First-principles data

1. NH2NH on O-precovered Ru(0001) (5.9 O/nm²), periodic surface cell of 1.02 square nanometres: rev-vdW-DF2 net Bader charge of the adsorbate -0.15 e, adsorption-induced work function shift Δφ -1.09 eV, highest harmonic vibrational frequency of the adsorbate 3366 cm^-1
2. NH3 on Br-precovered Mo(110) (3.6 Br/nm²), periodic surface cell of 1.12 square nanometres: rev-vdW-DF2 net Bader charge of the adsorbate 0.07 e, adsorption-induced work function shift Δφ -0.45 eV, highest harmonic vibrational frequency of the adsorbate 3433 cm^-1